PBEsol on HSE06 geometries gives K on Ga's site in wurtzite GaN (P63mc) (charge 0, spin 1, about Cs symmetry, nucleus: Ga with 4 N at 1.94 to 2.00 Å, 4.95 Å from the atom with the most spin) (remark: the isotropic part lacks core polarization) a ⁶⁹Ga isotropic hyperfine coupling of -4.65 MHz and a ⁶⁹Ga anisotropic hyperfine parameter b (A∥ = a + 2b) of -0.09 MHz.